ordered Mg0.5Cd0.25Zn0.25O (R3m) by MACE-MPA-0+D3(BJ) (machine-learned potential) => lowest ω_opt(Γ) (< 0 if imaginary) 95.77 cm^-1
CdCrSe2 (R3m) by PET-OMat-S (machine-learned potential) => lowest ω_opt(Γ) (< 0 if imaginary) 31.14 cm^-1
ordered Mg0.25Cd0.75S0.5Se0.5 (Cm) by PET-MAD-S 1.6 (machine-learned potential) => lowest ω_opt(Γ) (< 0 if imaginary) 39.72 cm^-1
InAl2P2As (Imm2) by PET-OMat-S (machine-learned potential) => lowest ω_opt(Γ) (< 0 if imaginary) 79.24 cm^-1
YScInN3 (Imm2) by PBE => lowest ω_opt(Γ) (< 0 if imaginary) 112.9 cm^-1
GaBP2 (R3m) by PET-OMat-S (machine-learned potential) => lowest ω_opt(Γ) (< 0 if imaginary) 125.2 cm^-1
In3P2As (Imm2) by PET-MAD-S 1.6+D3(BJ) (machine-learned potential) => lowest ω_opt(Γ) (< 0 if imaginary) 59.17 cm^-1
PtNiGeSi (Pmc21) by MACE-MPA-0 (machine-learned potential) => lowest ω_opt(Γ) (< 0 if imaginary) 59.51 cm^-1
ScZn2 (I41/amd) by PET-OMat-S (machine-learned potential) => lowest ω_opt(Γ) (< 0 if imaginary) 63.87 cm^-1
Sb4S3Te3 (C2/m) by PET-OMAD-S (machine-learned potential) => lowest ω_opt(Γ) (< 0 if imaginary) 36.34 cm^-1
Ca4PSbO (I4mm) by MACE-MPA-0 (machine-learned potential) => lowest ω_opt(Γ) (< 0 if imaginary) 78.41 cm^-1
Ni2AsBi (P-6m2) by PET-OMat-S (machine-learned potential) => lowest ω_opt(Γ) (< 0 if imaginary) 111.9 cm^-1
ordered Hf0.5Ti0.5Ge (Amm2) by LDA => lowest ω_opt(Γ) (< 0 if imaginary) 49.66 cm^-1
BiSbSTe2 (R3m) by PET-OMat-S+D3(BJ) (machine-learned potential) => lowest ω_opt(Γ) (< 0 if imaginary) 48.42 cm^-1
Hf3Sb (P63/mmc) by PET-MAD-S 1.6 (machine-learned potential) => lowest ω_opt(Γ) (< 0 if imaginary) -39.08 cm^-1
TiSiC2 (P3m1) by PET-OMat-S (machine-learned potential) => lowest ω_opt(Γ) (< 0 if imaginary) 98.71 cm^-1